First-principles data

1. PbGeSi16C2 in Cm, #8: r2SCAN meta-GGA (remark: doubtful: it includes the strain energy of another functional's geometry) enthalpy of mixing ΔH_mix from the R3m end members GeSi8C and PbSi8C -1.332 meV per atom